K2MnGeF6 (R-3, #148), Ag dopant on a Ge site, 1 in 4
functional: CAM-B3LYP
total spin magnetic moment of the cell: 19 μ_B
largest single-site spin moment (m_max): 4.365 μ_B

TeAsI (C2/m, #12), neutral As vacancy, 36-atom cell
functional: r2SCAN+D3(BJ)
remark: doubtful: the moment doesn't fit the electron count, so bands are partly filled on this k-mesh
total spin magnetic moment of the cell: 0.779 μ_B
largest single-site spin moment (m_max): 0.317 μ_B

RbTaP2O8 (C2/m, #12), neutral Ta self-interstitial, 36-atom cell
functional: DFT (PBEsol)
total spin magnetic moment of the cell: 1 μ_B
largest single-site spin moment (m_max): 0.270 μ_B

α-copper(II) orthovanadate (P-1, #2), Mn dopant on a Cu site (4-fold site), 1 in 6
functional: r2SCAN meta-GGA
total spin magnetic moment of the cell: 8 μ_B
largest single-site spin moment (m_max): 3.387 μ_B